First-principles data

SiO2 (amorphous, dried, strained and exposed Si, free OH: 1.4/nm²), C atom (bonded to 2 H, O and C; one of 4 alike) of intact adsorbed Si(OEt)4, surface concentration Γ = 0.69 nm⁻² by PBEsol ΔSCF on r²SCAN+rVV10 geometries (remark: not checked against measurements; one small patch, and a learned potential made the glass; the surface is metastable, as it has a lower form; at best metastable, as a reacted form is lower) => ΔBE C 1s vs. C bonded to 2 H, O and C in Si(OEt)4(g) 0.31 eV
amorphous multicomponent oxide with In, Ga and Zn cations in a mole ratio of 3:1:2, In atom (bonded to 5 O; 3.17 Å from the defect) at interstitial H (charge -1; as a hydroxyl; nearest metals Ga at 2.3 Å, In at 2.6 Å, In at 2.8 Å, In at 2.8 Å and Ga at 3.0 Å) by DFT-r2SCAN (remark: not checked against measurements; a learned potential made the glass; it may ionize in a larger cell; metals trap two of the electrons, and in HSE06 such forms are almost never as stable as charge +1; without the cell's charged background, about 0.2 eV higher per unit of positive charge; with the core hole its sign may differ) => initial-state In 1s core-level binding energy shift relative to the In average in the defect-free film -0.06 eV, initial-state In 1s core-level binding energy shift relative to the same atom in the defect-free structure -0.06 eV
amorphous Ga-Zn-O with Ga:Zn = 5:1, O atom (neighbours Ga at 1.88 Å (which has 5 O), Ga at 1.88 Å (4 O), Ga at 1.97 Å (5 O)), no defects, quench #1, broadening = 1 eV, energy calibrated to expt. ZnO peak by r²SCAN with a full core hole (remark: not checked against measurements; a learned potential made the glass) => cross section at the 1st of 3 maxima in the O K-edge NEXAFS spectrum 1.52 Mb, O K-edge XAS peak cross-section (peak 2 of 3) 0.98 Mb, O K-edge absorption cross section at the 3rd of 3 peaks 0.55 Mb
P-substituted 2H-WSe2 (P63/mmc, 2.08% of Se replaced, N_P = 6.7×10²⁰ cm⁻³), layered bulk crystal, periodically repeated neutral dopants, lattice parameters fixed at the undoped r2SCAN+rVV10 values by r²SCAN on r²SCAN+rVV10 geometries (remark: the same calculation in HSE06 missed its lab check) => relative change in the optical effective mass due to spin-orbit coupling for the undoped host at the same hole density in the rigid-band approximation -11 %
a-InGaZnO4 model prepared by cooling at 3 K/ps, In atom (bonded to 5 O; 3.53 Å from the defect) at an O vacancy holding one H (charge -1; as H on metal; the missing O was bonded to 2 In and 1 Zn; nearest metals In at 1.8 Å, In at 1.9 Å, Zn at 2.2 Å, Ga at 3.3 Å and Zn at 3.5 Å) by HSE06 on r²SCAN geometries (remark: such values missed their lab check, which had only other elements; a learned potential made the glass; it may ionize in a larger cell; metals trap two of the electrons, and in HSE06 such forms are almost never as stable as charge +1) => ¹¹⁵In quadrupolar coupling constant C_Q 288 MHz
perovskite (SrZrO3)_8 cell with 1 Sr missing and Ta occupying 2 of the Zr positions, most stable configuration found, fully relaxed, P1 symmetry, pseudocubic a ≤ b ≤ c, clamped single-domain values at 0 K by DFT-PBEsol (remark: the same calculation in r2SCAN+rVV10 missed its lab check; the cell is polar, so this may be a frozen ferroelectric's response) => smallest principal static dielectric constant εs,min 39.6, intermediate principal static dielectric constant 47.5, ε_static (largest eigenvalue) 50.3
CH2CHCH on SiCl-precovered (5.7 nm⁻²) Ni-terminated δ-Ni2Si(100), b<a<c, surface cell area 1.05 nm² by optB88-vdW//rev-vdW-DF2 (remark: the same calculation in rev-vdW-DF2 missed its lab check on clean surfaces; the layer rearranges into a higher form than its reference, and a lower one may exist) => formation energy ΔEf with respect to gaseous CH4 and H2 3.00 eV, ΔΔE_ads vs. clean surface (positive = weaker binding) 0.14 eV
amorphous multicomponent oxide with In, Ga and Zn cations in a mole ratio of 5:1:6, In atom (bonded to 5 O; 3.48 Å from the defect) at interstitial H (charge -1; as H on metal; nearest metals Zn at 1.7 Å, In at 1.9 Å, Zn at 2.2 Å, Zn at 3.3 Å and In at 3.5 Å) by HSE06 on r²SCAN geometries (remark: such values missed their lab check, which had only other elements; a learned potential made the glass; usually not the lowest form at this charge) => ¹¹⁵In quadrupolar coupling constant C_Q 225 MHz